Calculated properties

TiRhPtIn in I-4m2, No. 119, in the unit cell of ScRhPtIn; DFT (PBEsol) (remark: doubtful); ω_p (basal plane) 1.770 eV; resistivity–mean free path product in the basal plane 35.69 10⁻¹⁶ Ω m²
BaPd in R-3m; DFT (r2SCAN); ω_p (basal plane) 1.900 eV; orientation-averaged ρλ product 60.20 10⁻¹⁶ Ω m²; resistivity–mean free path product in the basal plane 60.44 10⁻¹⁶ Ω m²; out-of-plane (c-axis) ρλ product 59.72 10⁻¹⁶ Ω m²
SrPt3Al2 in P6/mmm; DFT (r2SCAN) (remark: doubtful); ω_p (basal plane) 3.395 eV
WNi4 in I4/m, No. 87; DFT (r2SCAN) (remark: doubtful); ω_p (basal plane) 2.878 eV
BaAu in R-3m, No. 166, in the unit cell of BaIr; DFT (PBEsol); ω_p (basal plane) 1.587 eV; orientation-averaged ρλ product 46.21 10⁻¹⁶ Ω m²; resistivity–mean free path product in the basal plane 57.83 10⁻¹⁶ Ω m²; out-of-plane (c-axis) ρλ product 32.97 10⁻¹⁶ Ω m²
Ca2CuAuN in P4/mmm, No. 123; DFT (PBEsol) (remark: doubtful); ω_p (basal plane) 3.502 eV
Sc2Al3Ge in R-3m, No. 166; DFT (PBEsol) (remark: doubtful); ω_p (basal plane) 3.116 eV
hcp Pd in P63/mmc; N12 (remark: doubtful); ω_p (basal plane) 6.287 eV; vs measured: Pd (Fm-3m): plasma energy = 6.5 eV (crystalline, Drude fit)
Au2InZn3 in P-4m2, No. 115; DFT (PBEsol); ω_p (basal plane) 8.204 eV; free-carrier plasma energy in the c direction 7.521 eV; orientation-averaged ρλ product 9.314 10⁻¹⁶ Ω m²; resistivity–mean free path product in the basal plane 8.918 10⁻¹⁶ Ω m²; out-of-plane (c-axis) ρλ product 10.22 10⁻¹⁶ Ω m²; arithmetic mean of the Voigt and Reuss shear moduli 4.27 GPa
TaNiP in P-6m2, No. 187, in the unit cell of HfNiP; DFT (PBEsol) (remark: doubtful); ω_p (basal plane) 1.679 eV
HfGaAl in P4/nmm, No. 129; DFT (PBEsol) (remark: doubtful); ω_p (basal plane) 3.829 eV
Pt5Au in P-62m, No. 189, in the unit cell of Pt5Cu; DFT (PBEsol) (remark: doubtful); ω_p (basal plane) 6.399 eV
Hf2N in R-3m, No. 166; DFT (r2SCAN) (remark: doubtful); ω_p (basal plane) 4.564 eV
IrB in I41md, No. 109; DFT (r2SCAN) (remark: doubtful); ω_p (basal plane) 3.259 eV
ZrRhPtIn in I-4m2, No. 119; DFT (PBEsol) (remark: doubtful); ω_p (basal plane) 1.578 eV; resistivity–mean free path product in the basal plane 77.41 10⁻¹⁶ Ω m²
BaCuAl2 in R-3m, No. 166, in the unit cell of BaPtAl2; DFT (r2SCAN) (remark: doubtful); ω_p (basal plane) 5.012 eV; free-carrier plasma energy in the c direction 3.504 eV
TiNbP2 in P-3m1, No. 164; DFT (r2SCAN) (remark: doubtful); ω_p (basal plane) 3.865 eV